Calculations on the 102 O atoms in a-Ga-Zn-O (cation ratio Ga:Zn = 5:1) (defect-free, quenched sample 1) with LAK on r2SCAN geometries (remark: such values missed their lab check; a learned potential made the glass) yield a mean size of the quadrupole coupling C_Q of ¹⁷O (over all) of 4.51 MHz, a mean size of the quadrupole coupling C_Q of ¹⁷O (over the 80 bonded to 3 metals) of 5.01 MHz and a mean size of the quadrupole coupling C_Q of ¹⁷O (over the 20 bonded to 4 metals) of 2.45 MHz.
Calculations on the gas-phase reaction CH3CHCH2 → CH2CHCH2 + H with r2SCAN-D4//PBE0-D3(BJ) yield a reaction enthalpy at 298 K of 338.1 kJ/mol.